When Al(N(CH₃)₂)2Cl adsorbed on the Al/Ni-terminated NiAl(110) surface is calculated with r2SCAN+rVV10//rev-vdW-DF2 (remark: the same calculation in rev-vdW-DF2 missed its lab check), the energy of adsorption (negative = exothermic) is -2.87 eV and the E_form (ref. Al(s), CH₄(g), NH₃(g), HCl(g), H₂(g)) is -0.23 eV.

We ran LAK on r2SCAN geometries on an In atom (bonded to 5 O at 2.09 to 2.21 Å) in amorphous phase of In-Ga-Zn-O with 4:1:1 cation stoichiometry (defect-free, melt-quenched sample 1) (remark: such values missed their lab check, which had only other elements; a learned potential made the glass) and found that its ¹¹⁵In NMR quadrupolar coupling parameter C_Q is 123 MHz.